{"compound": "gas-phase abstraction Ru(cymene)(chd) + H → Ru(cyclo[CH2CHCHCHCHCH])(cymene) + H2", "system": "chd: 1,3-cyclohexadiene, cymene: p-cymene", "method": "ωB97M-V//ωB97X-D3(BJ)", "κ_Eck at 100 °C for the highest-lying TS": 2.2, "κ_Eck at 200 °C for the highest-lying TS": 1.7, "κ_Eck at 300 °C for the highest-lying TS": 1.4, "κ_Eck at 400 °C for the highest-lying TS": 1.3}
{"compound": "OH-terminated amorphous SiO₂ (4.1 OH/nm²)", "system": "reaction O-H* + O-GaMe2* → (O)2GaMe* + CH4 (later ligand exchange; following O-H* + GaMe3 → O-GaMe2* + CH4; the grafted Ga is bonded to one O and one OH of the surface), surface supercell of 1.45 nm²", "method": "transition-state theory on rev-vdW-DF2//r2SCAN+rVV10", "remark": "r2SCAN+rVV10 missed its lab check on barriers; one patch of a glass that a learned potential made", "common logarithm of the reaction rate constant over the barrier (s⁻¹) at T = 100 °C": -2.4, "common logarithm of the reaction rate constant over the barrier (s⁻¹) at T = 200 °C": 0.8, "common logarithm of the reaction rate constant over the barrier (s⁻¹) at T = 300 °C": 2.9, "common logarithm of the reaction rate constant over the barrier (s⁻¹) at T = 400 °C": 4.4}
{"compound": "monoclinic ZrO₂", "space_group": "#14", "system": "C incorporated on the O sublattice (C_O), charge +2, spin 1, on the O site with 3 Zr at a mean 2.09 Å, about C1 symmetry, nucleus: Zr with 6 O at 2.09 to 2.26 Å and 1 C at 2.37 Å, 2.37 Å from the atom with the most spin", "method": "HSE06", "remark": "this charge is never the stable one; the ground state is unsure", "f component of the site's PAW-sphere spin magnetisation [electrons]": 0.002}
{"compound": "GeH₂F-GeH₃ + F⁻ reaction in water (Ge-Ge cleavage, Ge cluster model)", "system": "3 additional explicit waters, etchant concentration 1 mol/L, associative mechanism, alternative to the lowest-energy path located", "method": "ωB97M-V/C-PCM//B3LYP-D4", "remark": "this method missed its lab check; rough, as a constrained structure stands in for a saddle; ωB97M-V's barriers for Ge and SiGe are far above those from measured etch rates", "ΔG‡ at 25 °C (maximum rise in G from the reactants or any prior minimum) [kJ/mol]": 112.7}
{"compound": "gaseous Si(NHSiMe3)⁻", "system": "triplet, anion of: (trimethylsilylamido)silicon", "method": "PBE0-D3(BJ)//ωB97X-D3(BJ)", "remark": "the singlet is spin-contaminated, so the true gap may differ much; a ground state's spin is unsure", "electronic energy of the singlet state with respect to the triplet state [eV]": 0.12}
{"compound": "(100)-oriented Si slab with a 2×1 reconstruction and every dimer atom singly terminated by Cl", "system": "one impact of a neutral 50 eV Ar atom, incident along the normal, on a line that passes 0.51 Å from Cl 1.9 Å above the top and 0.27 Å from Si at the top, slab at 0 K, depths below the host's highest atom, negative above it", "method": "r2SCAN molecular dynamics", "remark": "one trajectory, not a mean", "slab KE at t = 376 fs [eV]": 12.72}
{"compound": "*SiBr₄ → *SiBr₃ + *Br on Mo₃Si(110) (Si-terminated)", "method": "r2SCAN+rVV10//rev-vdW-DF2", "remark": "the same calculation in rev-vdW-DF2 missed its lab check; DFT didn't follow the whole path", "Ea from the adsorbed reactant [eV]": 0.20, "transition-state level on the energy profile, with the gas-phase reactant as zero [eV]": -0.47}
{"compound": "amorphous MoO₃ slab with a surface OH density of 4.1 per nm², modeling the native oxide on molybdenum", "system": "reaction butanal → butanal* (bound by its C and its O), 10 Pa gas pressure, 1.46 nm² cell", "method": "transition-state theory on rev-vdW-DF2//r2SCAN+rVV10", "remark": "this method missed its lab check on sticking probabilities; a lower path may exist; one patch of a glass that a learned potential made; the product can fall back, so it assumes a further step that takes 1 s; with estimated vibrations", "lg(r_net / s⁻¹) per site, competing pathways excluded, T = 150 °C": -9.7, "lg(r_net / s⁻¹) per site, competing pathways excluded, T = 250 °C": -10.6, "lg(r_net / s⁻¹) per site, competing pathways excluded, T = 350 °C": -11.3, "lg(r_net / s⁻¹) per site, competing pathways excluded, T = 450 °C": -11.7}
{"compound": "cubic Al₃Sc", "space_group": "#221", "system": "free-standing 1.55 nm diameter [110] nanowire, 64 atoms per unit cell, composition Al₄₈Sc₁₆", "method": "RPBE on rescaled r2SCAN geometries", "Fermi-level DOS per atom [states/(eV atom)]": 0.490}
{"compound": "O vacancy near the interface of Hf₀.₅Zr₀.₅O₂/SiO₂ on the Si(001) substrate", "system": "0.1 Å into the amorphous Hf0.5Zr0.5O2 from interface 3, the second interface of SiO2 with Hf0.5Zr0.5O2, at a site bonded to 1 Si + 1 Zr", "method": "HSE06", "remark": "one site in one model; a metastable level; a lower structure may be missing; this method missed its lab check", "+2/+1 trap level above the silicon valence band edge [eV]": 0.63, "EC − Et (+2/+1, Si) [eV]": 0.50, "+2/+1 CTL referenced to the VBM of amorphous Hf₀.₅Zr₀.₅O₂ [eV]": 3.91, "trap depth below the conduction band of amorphous Hf₀.₅Zr₀.₅O₂, +2/+1 transition [eV]": 1.39, "+2/+1 CTL referenced to the VBM of amorphous SiO₂ [eV]": 4.49, "trap depth below the conduction band of amorphous SiO₂, +2/+1 transition [eV]": 2.98}
{"compound": "pristine TiN(100)", "system": "inhibitor layer of benzenethiol (bound by PhSH → C6H5S* + ½ H2), supercell area of 1.78 nm²", "method": "r2SCAN+rVV10", "remark": "this method missed its lab check on layers' densities and losses", "reaction energy per added molecule from 0 to 0.6 per nm² [eV]": -2.12, "reaction energy per added molecule from 0.6 to 1.1 per nm² [eV]": -2.15, "reaction energy per added molecule from 1.1 to 1.7 per nm² [eV]": -2.20, "reaction energy per added molecule from 1.7 to 2.2 per nm² [eV]": -2.30, "reaction energy per added molecule from 2.2 to 2.8 per nm² [eV]": -1.06, "reaction energy per added molecule from 2.8 to 3.4 per nm² [eV]": -0.89}
{"compound": "OH- and H-covered (101̄0) face of GaN (one OH on each topmost gallium, one H on each topmost nitrogen)", "system": "etch step *NH + HCl(g) → Cl (on 1 Ga) + *NH-H (HCl splitting its H-Cl bond), in-plane cell area of 0.99 nm²", "method": "rev-vdW-DF2//r2SCAN+rVV10", "remark": "not checked against measurements", "energy of reaction (infinitely separated reactants to product) [eV]": 0.96}
{"compound": "RuI₂ on Ru(0001)", "method": "r2SCAN+rVV10//rev-vdW-DF2", "remark": "the same calculation in rev-vdW-DF2 missed its lab check", "formation energy E_f with respect to solid ruthenium and gaseous HI and H₂ [eV]": -3.63}
{"compound": "oxygen vacancy in amorphous mixed In–Zn oxide, metal ratio In:Zn = 1:5", "system": "mean over O sites coordinated by 2 In and 1 Zn", "method": "r²SCAN", "remark": "a learned potential made the glass; not checked against measurements", "energy relative to the average O site, charge +2 [eV]": -0.42}
{"compound": "Re substituting for W in free-standing monolayer 2H-WSe₂", "method": "r2SCAN+rVV10", "equilibrium charge state at midgap [e]": 1}
{"compound": "gas-phase reaction Cu(iPr-amd) + H2O → Cu(OH) + HiPr-amd", "system": "iPr-amd: N,N'-diisopropylacetamidinato", "method": "r2SCAN-D4//PBE0-D3(BJ)", "remark": "not checked against measurements", "reaction enthalpy ΔHr at T = 298 K [kJ/mol]": 43.8}